First-principles data

Crystal; Space group; System; Functional; Result; expt.
Au; #225; -; DFT (r2SCAN); intrinsic resistivity at 300 K 2.9 micro-ohm cm; resistivity = 2.19 μΩ cm (fcc, 273 K)
NbCo₂Al; #123; fixed NbRu₂Al cell; DFT (r2SCAN); calculated E_gap 0.00 eV; -
D022 TiAl₃; -; ε_[110] = +2%, uniaxial; DFT (PBE); mean atomic volume 16.2 Å^3/atom; -
CaAl2Si2-type BaMg₂As₂; #164; -; DFT (PBEsol); "mass per unit volume 4.202 g/cm³; average distance from each atom to its closest neighbor 2.826 Å; lattice parameter a 4.469 Å; unit-cell parameter c 7.670 Å; average of the 6 shortest interatomic distances from the Ba site 3.312 Å"; -